We ran HSE06 on r2SCAN geometries on an O atom (bonded to 2 In and 1 Ga; 3.63 Å from the defect) at an O vacancy holding one H (charge +1; as H on metal; the missing O was bonded to 2 In and 2 Zn; nearest metals Zn at 1.9 Å, In at 2.0 Å, In at 2.4 Å, Zn at 2.5 Å and Zn at 3.8 Å) in InGaZnO4 in the amorphous phase (remark: such values missed their lab check; a learned potential made the glass) and found that its quadrupole coupling C_Q of ¹⁷O is 4.44 MHz.
We ran transition-state theory on ωB97M-V//r2SCAN+rVV10 on the reaction Ru(CO)3(tmm·H)* + H2 → RuH(CO)3* + tmm·H2 on methylated amorphous SiO2 (a model of SiOCH), with 2.8 Si-CH3 and 1.4 OH per nm², carrying the product of O-H* + Ru(tmm)(CO)3 → O-Ru(CO)3(tmm·H)* (1.45 nm² slab cell, gas phase at 10 Pa) (remark: not checked against measurements; one patch of a glass that a learned potential made; the precursor's own reaction is doubtful; the slab may have a lower form) and found that its log10 of the net rate per site in s⁻¹, ignoring competing reactions (150 °C) is -13.4, its log10 of the net rate per site in s⁻¹, ignoring competing reactions (250 °C) is -10.3, its log10 of the net rate per site in s⁻¹, ignoring competing reactions (350 °C) is -8.2 and its log10 of the net rate per site in s⁻¹, ignoring competing reactions (450 °C) is -6.7.
We ran r²SCAN on Bi at the Σ3 (112)[1-10] symmetric tilt grain boundary in fcc Cu (most stable site, one solute atom per 0.63 nm²) and found that its shortest Bi-Cu distance from the solute is 2.61 Å, its Bader charge of the Bi solute is 0.22 e and its Voronoi volume of the Bi solute is 14.9 Å³.
When the isolated neutral Co–Ta diatomic system (lowest state found, E_int/Vnn, with Vnn the nuclear repulsion energy) is calculated with scalar-relativistic r2SCAN (remark: not checked against measurements; r2SCAN's free Co atom has a configuration that isn't the lowest in CCSD(T); lacks spin-orbit coupling, which matters here), the screening function (1.6 Å apart) is 3.65e-05, the screening function (1.8 Å apart) is -0.000144 and the screening function (2 Å apart) is -0.000194.
When an O atom (bonded to 3 In at 2.07 to 2.11 Å) in amorphous In-Zn-O with In:Zn = 5:1 (no defects, quench #1) is calculated with HSE06 on r2SCAN geometries (remark: such values missed their lab check; a learned potential made the glass), the quadrupole coupling C_Q of ¹⁷O is 8.17 MHz.
When YRu2Si2 (space group #139) is calculated with RPBE + Boltzmann transport (remark: the same calculation in r2SCAN missed its lab check), the phonon-limited resistivity at 373 K (along a) is 26.2 μΩ cm, the phonon-limited resistivity at 373 K (along c) is 15.3 μΩ cm and the phonon-limited resistivity at 373 K (averaged over directions) is 21.2 μΩ cm.
When aq. HO2⁻ oxidation of SiH2(OH)-SnH3 (Si-Sn bond, cluster model for SiGeSn) (3 extra explicit H2O, [etchant] = 1 M, multistep oxidation pathway) is calculated with LC-ωPBE-D3(BJ)/SMD//B3LYP-D4 (remark: this method missed its lab check), the Gibbs energy of the product complex relative to the separated reactants (25 °C) is -455.2 kJ/mol.
We ran r²SCAN on C (space group Fd-3m) (in compression along [111], other stresses relaxed) and found that its transverse strain (perpendicular to the load and to [1-10], at 24% compressive strain) is 4.0 %, its transverse strain (perpendicular to the load and to [1-10], at 26% compressive strain) is 5.1 %, its transverse strain (perpendicular to the load and to [1-10], at 27.2% compressive strain) is 6.4 %, its transverse strain (perpendicular to the load and to [1-10], at 27.7% compressive strain) is 7.1 %, its transverse strain (perpendicular to the load and to [1-10], at 28% compressive strain) is 7.5 % and its transverse strain (perpendicular to the load and to [1-10], at 28.5% compressive strain) is 8.2 %.
We ran r2SCAN with HSE06 band edges on C_Al in wurtzite aluminum nitride (remark: such peaks were too low in GaN; this method missed its lab check on levels) and found that its emission peak if radiative (hole capture at charge 0) is 2.60 eV.
We ran r2SCAN ΔSCF on r2SCAN+rVV10 geometries on an N atom (bonded to 2 C and Hf, and to Ru of the surface; one of 2 alike) of intact adsorbed Hf(NMe2)4 on (0001) face of ruthenium with 25% of its hcp hollows filled by oxygen in a 2×2 superstructure (areal coverage of 0.99 per square nanometer) (remark: not checked against measurements) and found that its core-level N 1s binding-energy shift (relative to N bonded to 2 C and Hf in gaseous Hf(NMe2)4, after adding the adsorbate-free surface's work function) is -0.18 eV, its initial-state part of the N 1s shift (relative to N bonded to 2 C and Hf in gaseous Hf(NMe2)4, after adding the adsorbate-free surface's work function) is 2.23 eV and its final-state (screening) part of the N 1s shift (relative to N bonded to 2 C and Hf in gaseous Hf(NMe2)4, after adding the adsorbate-free surface's work function) is -2.41 eV.
We ran HSE06 on r2SCAN+rVV10 geometries on a Pca2_1 ZrO2 (011) slab in vacuum (8 cation layers) (38 Å² surface cell with 1 N on the positive face and 1 F on the negative, each in place of one O, polar along [001]) (remark: not checked against measurements; the k-mesh can miss a band edge) and found that its electron affinity (from the bulk band edge, polarization's positive face) is 1.63 eV and its electron affinity (from the bulk band edge, polarization's negative face) is 1.61 eV.
We ran dielectric-dependent r2SCAN hybrid on r2SCAN geometries on Si_i at the Lomer dislocation in silicon (space group #227) (Burgers vector 1/2⟨110⟩, line along ⟨110⟩, glide plane (001), core structure: 5/7 ring, one defect per 15.4 Å of line) (remark: the same calculation in r2SCAN missed its lab check; the crystal between the cell's cores is strongly sheared) and found that its binding energy to the dislocation (positive if they attract, Fermi level at mid-gap, charge 0 at the core and +2 in the bulk) is 2.08 eV.
When Sr substituting for Hf paired with an O vacancy at the 180° domain wall on (010) in polar orthorhombic (Pca2₁) Hf0.5Zr0.5O2 (tetragonal distortion pattern retained, polar layers in registry, alternating cation planes along [001], q = 0, defect pair at fractional coordinates (0, 0, 0) and (0.25, -0.25, 0.25) of the nonpolar parent, 3-coordinate O site, 53 Å² of wall per pair) is calculated with r2SCAN+rVV10 (remark: not checked against measurements; the defect partly reverses its neighbours; the defect changes its form as the wall passes), the size of its energy difference between the two domains is 1.031 eV.
We ran r²SCAN on B on Si's site next to interstitial H in beta-Si3N4 (space group P63/m) (net spin 0 μB at charge 0 and 1 μB at charge -1, in a metastable form at charge -1) (remark: it has rearranged away from the named sites; one charge is never the lowest (negative U); one vibration describes it poorly; from an extrapolated curve; such barriers missed their lab check, and real ones can be far lower) and found that its classical capture barrier from the configuration-coordinate curves (electron capture at charge 0) is 0.25 eV, its Marcus capture barrier (electron capture at charge 0) is 0.11 eV and its Marcus capture barrier (hole capture at charge -1) is 1.92 eV.
When a Pca2_1 Hf0.5Zr0.5O2 (110) slab in vacuum (8 cation layers) (polar c axis, alternating Hf and Zr planes, under +3% biaxial strain, clean surfaces) is calculated with HSE06 on r2SCAN+rVV10 geometries (remark: not checked against measurements), the surface energy (mean of both faces, relative to the equally strained crystal) is 1.45 J/m², the energy relative to the bulk monoclinic (P21/c) phase without strain is 582.2 meV per cation, the energy of the equally strained crystal that it was cut from relative to the bulk monoclinic (P21/c) phase without strain is 141.8 meV per cation and the magnitude of the difference between its faces' vacuum levels is 0.00 eV.
When the reaction MoCp(CO)* → Mo(CO)* + (Cp)* on Mo(321) is calculated with rev-vdW-DF2 (remark: the barrier may be far too high, as the path may not begin at the reactant's lowest pose; DFT didn't follow the whole path), the Mo-C distance in the transition state (breaking bond) is 2.99 Å, the magnitude of the transition state's imaginary frequency (rigid slab) is 52 cm-1, the net Bader charge on the adsorbate in the transition state is -2.08 e and the zero-point correction to the forward barrier is -0.16 eV.
We ran HSE on Si on Hf's site in a stack of amorphous HfO2 between TaN(001) electrodes with 4.8 more O per nm² (3.0 Å from the electrode's outer plane at interface 1, at a site bonded to 1 N + 6 O, 8.0×10¹³ per cm²) (remark: one site in one model) and found that its number of Bader electrons that the electrode gains from the defect is -0.06 and its Bader charge of the Si atom is 3.29 e.
We ran ωB97M-V//ωB97X-D3(BJ) on gaseous ZrCpMe (name: (cyclopentadienyl)(methyl)zirconium) (remark: a ground state's spin is unsure) and found that its change in the anion's energy on relaxing from the neutral's geometry is -0.03 eV.
We ran r2SCAN on r2SCAN+rVV10 geometries on a C atom (bonded to 3 H and C; one of 4 alike) of intact adsorbed SiH3(NiPr2) on hydroxylated m-HfO2(-111) with terminal and bridging OH coverages of 2.3 and 2.3 nm⁻² (areal coverage of 0.76 per square nanometer) and found that its Bader charge of C (ground state) is 0.09 e, its Bader charge of C (with the core hole, counting its charge) is -1.10 e, its adsorbate's gain of Bader electrons with the core hole (which overstates the charge transfer) is 0.13 and its range of the initial-state C 1s shifts over the like atoms (highest less lowest) is 0.17 eV.
We ran r²SCAN on an O atom (bonded to 2 In and 1 Ga; 3.23 Å from the defect) at an O vacancy (charge 0; the missing O was bonded to 3 In; nearest metals In at 1.8 Å, In at 2.2 Å, In at 2.3 Å, In at 2.8 Å and Ga at 3.8 Å) in amorphous In-Ga-O with In:Ga = 3:1 (remark: not checked against measurements; a learned potential made the glass; with the core hole its sign may differ) and found that its initial-state O 1s binding-energy shift (relative to its element's mean in the defect-free film) is -0.30 eV and its initial-state O 1s binding-energy shift (relative to the same atom without the defect) is 0.11 eV.
When V_O defect in the interface region of a-ZrO2 on a-Al2O3 (d = 0.9 Å from interface 1 into a-Al2O3, first shell 2 Al / 1 Zr) is calculated with TASK (remark: one site in one model; a metastable level in HSE06; includes a wider rearrangement of the stack; not converged with the cell's size; the same calculation in HSE06 missed its lab check), the transition level above valence band of amorphous ZrO2 (+1/0) is 3.53 eV.
When the asymmetric 71° grain boundary (0 -1 1)/(2 -3 1) in δ-Ni2Si is calculated with r2SCAN + Landauer transport (remark: this method missed its lab check on pure metals' clean boundaries), the specific resistance is 1.25 fΩ m², the mean electron reflection probability (incident from the (0 -1 1) grain) is 43.6 %, the mean electron reflection probability (incident from the (2 -3 1) grain) is 46.0 % and the Landauer conductance per area is 0.3573 ×10¹⁵ S/m².
We ran rev-vdW-DF2//r2SCAN+rVV10 on the reaction Hf* + 4 F* + Hacnac(g) → Hf vacancy + HfF3(acnac)(g) + HF(g) (acnac = 4-iminopent-2-en-2-olate) at a top Hf atom (originally bonded to 6 F) on HfF4(100) (1.52 nm² cell) (remark: r2SCAN+rVV10 missed its lab check on which materials etch) and found that its overall reaction energy per atom removed is 2.55 eV.
When oxygen interstitial in an amorphous HfO2 capacitor stack with Pt(111) electrodes (at a depth of 2.9 Å into the electrode from interface 1, 9.9×10¹³ cm⁻²) is calculated with LAK (remark: one site in one model; run without spin), the Bader charge of the O atom is -0.86 e.
When the reaction Ru(EtCp)2 → C14H17Ru* + H* (by C-H scission, on the surface's metal atoms; Ru(EtCp)2 = bis(ethylcyclopentadienyl)ruthenium) at a full inhibitor layer of dichlorodimethylsilane (bound by SiMe2Cl2 → SiC2H6Cl* + Cl*; 1.7 per nm²), less one molecule per cell, on pristine TiN(100) (1.78 nm² slab cell, gas phase at 10 Pa) is calculated with transition-state theory on r2SCAN+rVV10 (remark: not checked against measurements; from a constrained structure, not a true saddle; its electronic state is in doubt; other bonds change too; with estimated vibrations), the Arrhenius activation energy of the reaction from the adsorbed state (250 °C) is 0.94 eV, the log10 of the prefactor of the reaction from the adsorbed state in s⁻¹ (250 °C) is 13.5, the log10 of the rate constant of the reaction from the adsorbed state in s⁻¹ (250 °C) is 4.4, the log10 of the reverse rate constant in s⁻¹ (250 °C) is 13.0 and the log10 of the reaction probability per collision (250 °C) is -1.7.
When a random distribution of silicon vacancies in rhodium silicide (space group #62) (6.0 defects per 100 lattice sites, i.e. 12% of the Si sublattice, static lattice, directionally averaged) is calculated with PBEsol + Kubo-Greenwood (remark: not checked against measurements; may be somewhat high, as the method gives the perfect crystal a resistivity too; the host has few or slow carriers, so it may be off severalfold; a cell changed shape, which a film might not allow), the residual resistivity is 183 μΩ cm and the residual resistivity per defect concentration is 30 μΩ cm per % of sites.
We ran ωB97M-V//r2SCAN+rVV10 on the reaction O-H* + Ru(PhEt)(Et-chd) → O-Ru(PhEt)(Et-chd·H)* (Ru(PhEt)(Et-chd) = (1-ethyl-1,4-cyclohexadiene)(ethylbenzene)ruthenium) on amorphous Ta2O5 with 4.7 OH/nm² (cell footprint 1.27 nm²) (remark: not checked against measurements; a structure isn't fully relaxed; one patch of a glass that a learned potential made; the path runs on past a lower product; the slab has a lower form) and found that its reaction energy (from the separated reactants to the adsorbed products) is -1.18 eV.
When a 2-atom Ta cluster on bare TaC(100) (lowest form found, unreacted with the surface) is calculated with GGA-PBEsol (remark: the same calculation in r2SCAN+rVV10 missed its lab check), the binding energy per atom against isolated adatoms (positive if bound) is 1.09 eV, the energy to detach one atom as an isolated adatom is 2.18 eV, the energy per atom relative to the bulk metal is 2.06 eV and the binding energy per atom against free atoms (positive if bound) is 6.87 eV.
We ran RPBE on Al on Re's site paired with one Re vacancy in Al6Re (space group Cmcm) (remark: not checked against measurements) and found that its binding energy (positive if they attract) (Re vacancy and Al on Re's site) is 0.14 eV.
We ran DD-PBE0 on HSE06 geometries on Zr_Al in α-alumina (space group #167) (charge -1, spin 1, about C3 symmetry, nucleus: Zr with 6 O at 2.12 to 2.23 Å, part of the defect and with the most spin) (remark: hardly checked against measurements for such a metal; the orbital term is left out, and may be large; the isotropic part lacks core polarization) and found that its axial ⁹¹Zr hyperfine coupling b (A∥ = a + 2b) is 8.78 MHz.
When the prereaction complex for the insertion MoOCl4(g) + SiH2(g) → MoO(SiH2Cl)Cl3(g) (S = 0) is calculated with PW6B95-D3(BJ)//ωB97X-D3(BJ) (remark: not checked against measurements), the enthalpy at 298 K relative to the separated reactants is -109.9 kJ/mol.
We ran scalar-relativistic r2SCAN on the isolated neutral Al–S diatomic system (ΔE = E_pair − ΣE_atom, lowest electronic state identified) (remark: not checked against measurements) and found that its interaction energy (0.9 Å apart) is 81.81 eV, its interaction energy (1 Å apart) is 55.65 eV, its interaction energy (1.1 Å apart) is 37.61 eV, its interaction energy (1.2 Å apart) is 24.38 eV, its interaction energy (1.3 Å apart) is 14.57 eV and its interaction energy (1.4 Å apart) is 7.532 eV.